First-principles data

We ran rev-vdW-DF2//r2SCAN+rVV10 on the reaction Al* + TiF4(g) → [1 Ti in Al's place, with 1 F adsorbed]* + AlF3(g) at a top Al atom (originally bonded to 3 O) on bare amorphous Al2O3 (1.11 nm² cell) (remark: not checked against measurements; one patch of a glass that a learned potential made) and found that its reaction energy of the conversion is -0.51 eV.